{"formula": "hcp Al", "sg": "P63/mmc", "xc": "DFT (r2SCAN)", "length of lattice vector a [Å]": 2.825, "unit-cell edge length c [Å]": 4.640, "crystallographic density Dx [g/cm^3]": 2.795, "mean distance to the closest neighbouring atom [Å]": 2.825, "shortest bond length from Al to its first coordination sphere [Å]": 2.825, "largest Al–ligand distance in the first coordination shell [Å]": 2.836, "lab value": "Al (phase not stated): density 2.7 g/cm³ (4.2 K, 99.7% purity)"}